At the EAM (force field) level, orthorhombic AlPtCo2 (Pmmm) shows a lowest ω_opt(Γ) (< 0 if imaginary) of 106.1 cm⁻¹.